{"compound": "Y6Ru5In", "space_group": "Cmmm", "method": "r2SCAN meta-GGA", "mean Bader atomic volume of yttrium [Å^3]": 14.8, "mean Bader atomic volume of ruthenium [Å^3]": 26.2, "mean Bader atomic volume of indium [Å^3]": 26.3}
{"compound": "PdTe2", "space_group": "P-3m1", "method": "r2SCAN+rVV10", "interband contribution to ε2 at 0.5 eV": 82, "interband contribution to ε2 at 0.75 eV": 57, "interband contribution to ε2 at 1 eV": 46, "interband contribution to ε2 at 1.25 eV": 42, "interband contribution to ε2 at 1.5 eV": 43, "interband contribution to ε2 at 2 eV": 21}
{"compound": "Y2PIBr", "space_group": "P3m1", "method": "r2SCAN+rVV10", "formation energy per atom [eV/atom]": -1.90}
{"compound": "Rb6SiF12", "space_group": "R-3", "method": "r2SCAN meta-GGA", "magnetisation μ0M [T]": 0.059, "spin polarisation at the Fermi level [%]": -100}
{"compound": "Sr2Zn4In3Al", "space_group": "P-4m2", "method": "r2SCAN meta-GGA", "density ρ [g/cm³]": 5.83}
{"compound": "Ti8Pt3Ag", "space_group": "P4/mmm", "method": "r2SCAN meta-GGA", "real part of the dielectric function at 633 nm": -4.8, "Im(ε) at 633 nm": 32}
{"compound": "Sr2Cr2O7", "space_group": "C2/m", "method": "r2SCAN+U", "largest on-site spin moment (sphere-integrated) [μ_B]": 0.79}
{"compound": "Rb2TlPuSe4", "space_group": "P2/m", "method": "r2SCAN+rVV10", "magnitude of the Pu spin magnetic moment with spin-orbit coupling [μ_B]": 4.28, "total ms (with SOC) [μB per formula unit]": 4.44}
{"compound": "K4Ru(NO2)6", "space_group": "R-3", "method": "r2SCAN meta-GGA", "formation energy per atom [eV/atom]": -0.91}
{"compound": "Zr8O2N3", "space_group": "C2/m", "method": "r2SCAN meta-GGA", "remark": "metallic, and in good metals electrons carry most of the heat", "electronic thermal conductivity from the Wiedemann–Franz law at 300 K [W/m-K]": 9.1, "bulk-to-shear modulus ratio": 1.71, "compressional wave velocity [km/s]": 6.92, "transverse wave speed cT [km/s]": 3.96, "average speed of sound [km/s]": 4.40, "characteristic Debye temperature Θ [K]": 534, "theoretical minimum κL [W/m-K]": 1.4}
{"compound": "La3Rh2Cu2Ge2Si2", "space_group": "Immm", "method": "r2SCAN meta-GGA", "interband contribution to ε2 at 0.5 eV": 47, "interband contribution to ε2 at 0.75 eV": 28, "interband contribution to ε2 at 1 eV": 30, "interband contribution to ε2 at 1.25 eV": 20, "interband contribution to ε2 at 1.5 eV": 18, "interband contribution to ε2 at 2 eV": 14}
{"compound": "Sc6As3SeS2", "space_group": "C2/m", "method": "r2SCAN meta-GGA", "CIE 1976 lightness": 60, "a* coordinate in CIELAB color space": -2, "yellowness (b*)": -5, "C*": 5}
{"compound": "GaCrTi3Se8", "space_group": "R3m", "method": "r2SCAN meta-GGA", "CBM effective mass [m0]": 0.99}
{"compound": "Cs2C2O4", "space_group": "P2_1/c", "method": "r2SCAN meta-GGA", "elastic modulus c11 [GPa]": 36.4, "elastic modulus c12 [GPa]": 17.4, "elastic modulus c13 [GPa]": 14.9, "elastic modulus c22 [GPa]": 34.8, "elastic modulus c23 [GPa]": 17.8, "elastic modulus c33 [GPa]": 40.2}
{"compound": "HfRh4Al3", "space_group": "R-3m", "method": "r2SCAN meta-GGA", "unscreened intraband plasma energy [eV]": 3.92, "minimum principal-axis bare plasma energy ħω_p,min [eV]": 3.31, "lowest plasmon energy [eV]": 19.19, "total solar absorptance of an opaque surface [%]": 51, "T_vis of a 10 nm film [%]": 29, "width of the hyperbolic region [eV]": 0.00}
{"compound": "CeSi2", "space_group": "I41/amd", "method": "r2SCAN meta-GGA", "zz component of the Si electric-field-gradient tensor in its principal axis system [×10²¹ V/m²]": -2.92, "(Vxx − Vyy)/Vzz at the Si site": 0.34}